First-principles data

Within rev-vdW-DF2//r2SCAN+rVV10, the reaction OH* + EtOH → OEt* + H2O (EtOH = ethanol) on β-Si3N4(0001) surface with OH and NH densities of 6.0 and 6.0 nm⁻², respectively (surface cell area 1.50 nm²) (remark: not checked against measurements; the slab has a lower form) is found to have a reaction energy to the adsorbed products, relative to the separated reactants of -0.54 eV, a ΔE_rxn (separated reactants → separated products) of -0.08 eV and a desorption energy of the gaseous by-product of 0.45 eV.
Within RPBE//rev-vdW-DF2, the dissociation step SiBr2N(CH3)2(a) → N(CH3)2(a) + SiBr2(a) on the Si-terminated C49-TiSi2(021) slab (bulk cell with a < c < b) (remark: not checked against measurements) is found to have a reaction energy for separately adsorbed reactants and products of -0.34 eV.